Calculated properties

r²SCAN with HSE06 band edges gives Va_Mg in Mg2Ge3O8 (C2/m, #12) a number of unpaired electrons per defect of charge -1 of 1 and a number of unpaired electrons per defect of charge -2 of 0.00.
HSE06 hybrid DFT gives the random-alloy phase of GaN0.969P0.031 (F-43m, #216) a computed E_gap of 2.76 eV.
r2SCAN meta-GGA gives the (110) surface of Pd5As (C2/m) (ending in Pd over Pd, As, Pd, Pd and Pd) a Pd surface-atom displacement along the outward normal, referenced to the slab center of -0.23 Å.
HSE06 hybrid DFT predicts that H_i in ordered ZnTe0.5S0.5 (Cm, #8) has a (+/−) CTL above the VBM of 1.14 eV and a (+/−) CTL below the CBM of 0.96 eV.